With r²SCAN, we obtain for arsenic at the tellurium position (site 1 of 2) in Cd₃Hg₃S₄Te₂ in P3m1 (1 in 6) a substitution energy of 0.73 eV.

Calculations on lanthanum at the strontium position in AgCu₂Sb₂Sr in P3̄m1 (1 in 4) with HSE yield a substitution energy of -1.00 eV.

With SCAN+rVV10, we obtain for silver at the strontium position in O₄SrW in C2/c (1 in 4) (remark: doubtful: it includes the strain energy of another functional's geometry) a substitution energy of 8.96 eV.

With WC, we obtain for vanadium at the tin position in O₃SnSr in Imma (1 in 6) (remark: doubtful: it includes the strain energy of another functional's geometry) a substitution energy of -2.54 eV.

With MACE-MPA-0 (machine-learned potential), we obtain for potassium at the barium position in Ba₂IrO₄ in I4/mmm (1 in 10) a substitution energy of 2.34 eV.

With GGA-PBEsol, we obtain for gallium at the tin position in CrSe₄SnZn in Imma (1 in 4) a substitution energy of -0.61 eV.

With r²SCAN, we obtain for Cd substituting for Li in Li2BaMg2Si2 in R-3m (1 in 14) a substitution energy of 0.50 eV.

Calculations on silicon at the indium position (site 2 of 2) in GaIn₂N₄Sc in R3m (1 in 8) with PET-OMAD-S (machine-learned potential) yield a substitution energy of -1.22 eV.

Calculations on silver at the cadmium position (site 1 of 3) in Cd₃Hg₂MgTe₆ in P3m1 (1 in 9) with r²SCAN yield a substitution energy of 1.41 eV.

With HSE, we obtain for platinum at the palladium position in full-Heusler Pd₂SnTi (1 in 16) (remark: doubtful: it includes the strain energy of another functional's geometry) a substitution energy of -0.17 eV.

With MS-PBEl, we obtain for lutetium at the zirconium position in F₆ScZr in Fm3̄m (1 in 4) (remark: doubtful: it includes the strain energy of another functional's geometry) a substitution energy of -2.82 eV.

With r2SCAN+SOC, we obtain for In substituting for Ga (next to 6 Ga, 6 Pd and 1 Pt) in PtPd3Ga4 in R3 (1 in 16) (remark: doubtful: it includes the strain energy of another functional's geometry) a substitution energy of 0.45 eV.

Calculations on Cd substituting for Cu in CuAlTe2 in I-42d (1 in 8) with PET-OMat-S (machine-learned potential) yield a substitution energy of 0.24 eV.

Calculations on gold at the platinum position in GaGePt in F4̄3m (1 in 8) with GGA-PBEsol (remark: doubtful) yield a substitution energy of 1.04 eV.

With GGA-PBEsol, we obtain for osmium at the iron position in Ba₂FeO₆Ru in Fm3̄m (1 in 4) (remark: not the ground state; doubtful) a substitution energy of 0.37 eV.

With r²SCAN, we obtain for Cu substituting for Bi in rhombohedral BiAlO3 in R3c (1 in 8) a substitution energy of 3.50 eV.